Simulation summary

With PBEsol on r2SCAN+rVV10 geometries, we obtain for an isolated slab with 6 metal-atom layers built from bulk ferroelectric Pca21 ZrO2 in the (100) orientation (c-polar, 1×2 surface cell (51 Å²), clean faces, 1 Nb_Zr + 1 N_O, both at the second cation layer) (remark: the same calculation in r2SCAN+rVV10 missed its lab check; the doped film is only metastable with the dopants in the middle) a segregation energy from the film center, negative if favorable of -0.136 eV per Nb.